DFT results

Cu2SrGeSe4 in No. 152 by r²SCAN => ΔHf -0.81 eV per atom